First-principles data

With r2SCAN + SOC, we obtain for SrCa₂AsN [P4/mmm] an energy separation between the VBM and the split-off band of 0.13 eV, a valence-band spin-splitting energy of 0.00 meV, a VB spin-splitting coefficient α of 0.00 eV Å, a magnitude of the conduction-band spin splitting of 0.00 meV and a spin-splitting strength α in the conduction band of 0.00 eV Å.

Calculations on ordered Cd₀.₅Zn₀.₅Se [R3m] with r2SCAN + SOC yield an energy separation between the VBM and the split-off band of 0.35 eV, a valence-band spin-splitting energy of 0.00 meV, a magnitude of the conduction-band spin splitting of 0.00 meV and a spin-splitting strength α in the conduction band of 0.07 eV Å.

With r2SCAN + SOC, we obtain for LiMgAs [F-43m] an energy separation between the VBM and the split-off band of 0.27 eV, a valence-band spin-splitting energy of 0.00 meV and a magnitude of the conduction-band spin splitting of 0.00 meV.

With r2SCAN + SOC, we obtain for MoO₂ICl [Cc] an energy separation between the VBM and the split-off band of 0.27 eV, a valence-band spin-splitting energy of 32 meV and a magnitude of the conduction-band spin splitting of 63 meV.

With r2SCAN + SOC, we obtain for γ-AgI an energy separation between the VBM and the split-off band of 0.62 eV, a valence-band spin-splitting energy of 9 meV and a magnitude of the conduction-band spin splitting of 0.00 meV.

With r2SCAN + SOC, we obtain for YCu₃Se₃ [R-3] an energy separation between the VBM and the split-off band of 0.18 eV, a valence-band spin-splitting energy of 0.00 meV, a VB spin-splitting coefficient α of 0.00 eV Å, a magnitude of the conduction-band spin splitting of 0.00 meV and a spin-splitting strength α in the conduction band of 0.00 eV Å.

With r2SCAN + SOC, we obtain for ScSBr [Pmmn] an energy separation between the VBM and the split-off band of 0.24 eV, a valence-band spin-splitting energy of 0.00 meV, a VB spin-splitting coefficient α of 0.00 eV Å, a magnitude of the conduction-band spin splitting of 0.00 meV and a spin-splitting strength α in the conduction band of 0.00 eV Å.

With r2SCAN + SOC, we obtain for ordered Cs₀.₅K₁.₅O [Pn-3m] an energy separation between the VBM and the split-off band of 0.12 eV, a valence-band spin-splitting energy of 0.00 meV, a VB spin-splitting coefficient α of 0.00 eV Å, a magnitude of the conduction-band spin splitting of 0.00 meV and a spin-splitting strength α in the conduction band of 0.00 eV Å.

With r2SCAN + SOC, we obtain for NaZn₂AlSe₄ [I-42m] an energy separation between the VBM and the split-off band of 0.37 eV, a valence-band spin-splitting energy of 4 meV, a VB spin-splitting coefficient α of 0.14 eV Å and a magnitude of the conduction-band spin splitting of 0.00 meV.

Calculations on RbLaSe₂ [R-3m] with r2SCAN + SOC yield an energy separation between the VBM and the split-off band of 0.37 eV, a valence-band spin-splitting energy of 0.00 meV, a VB spin-splitting coefficient α of 0.00 eV Å, a magnitude of the conduction-band spin splitting of 0.00 meV and a spin-splitting strength α in the conduction band of 0.00 eV Å.

With r2SCAN + SOC, we obtain for SrBeAsH [P3m1] an energy separation between the VBM and the split-off band of 0.24 eV, a valence-band spin-splitting energy of 54 meV, a VB spin-splitting coefficient α of 0.70 eV Å, a magnitude of the conduction-band spin splitting of 0.00 meV and a spin-splitting strength α in the conduction band of 0.08 eV Å.

Calculations on Cu₄Ga₃AlSe₈ [P1] with r2SCAN + SOC yield an energy separation between the VBM and the split-off band of 0.13 eV, a valence-band spin-splitting energy of 0.00 meV, a VB spin-splitting coefficient α of 0.15 eV Å, a magnitude of the conduction-band spin splitting of 0.00 meV and a spin-splitting strength α in the conduction band of 0.07 eV Å.

With r2SCAN + SOC, we obtain for cubic perovskite CsMgF₃ an energy separation between the VBM and the split-off band of 0.37 eV, a valence-band spin-splitting energy of 0.00 meV, a VB spin-splitting coefficient α of 0.00 eV Å, a magnitude of the conduction-band spin splitting of 0.00 meV and a spin-splitting strength α in the conduction band of 0.00 eV Å.

With r2SCAN + SOC, we obtain for CaLaCuSe₂S [Cmcm] an energy separation between the VBM and the split-off band of 0.072 eV, a valence-band spin-splitting energy of 0.00 meV, a VB spin-splitting coefficient α of 0.00 eV Å, a magnitude of the conduction-band spin splitting of 0.00 meV and a spin-splitting strength α in the conduction band of 0.00 eV Å.

Calculations on CuCoPdO₄ [Imma] with r2SCAN + SOC yield an energy separation between the VBM and the split-off band of 0.11 eV, a valence-band spin-splitting energy of 0.00 meV, a VB spin-splitting coefficient α of 0.00 eV Å, a magnitude of the conduction-band spin splitting of 0.00 meV and a spin-splitting strength α in the conduction band of 0.00 eV Å.

With r2SCAN + SOC, we obtain for ordered CaSe₀.₂₅S₀.₇₅ [P2/c] an energy separation between the VBM and the split-off band of 0.19 eV, a valence-band spin-splitting energy of 0.00 meV, a VB spin-splitting coefficient α of 0.00 eV Å, a magnitude of the conduction-band spin splitting of 0.00 meV and a spin-splitting strength α in the conduction band of 0.00 eV Å.